First-principles data

PET-OMat-S (machine-learned potential) run on SrCo2GeP (I4mm), neutral P-on-Co antisite defect, 25-atom supercell, elemental reference states finished: formation energy E_f = 1.90 eV
LDA run on LaNi2Si2 (P4/nmm), neutral Si-on-Ni antisite defect (4-fold site), 30-atom supercell, elemental reference states (remark: doubtful: it includes the strain energy of another functional's geometry) finished: formation energy E_f = -0.06 eV
r²SCAN run on ordered LiCl0.5Br0.5 (P-4m2), neutral Cl monovacancy, 32-atom supercell, elemental reference states finished: formation energy E_f = 5.07 eV
MACE-MPA-0 (machine-learned potential) run on Nb2WSi3C6 (P3m1), neutral Si monovacancy (site 1 of 3), 48-atom supercell, elemental reference states finished: formation energy E_f = 5.36 eV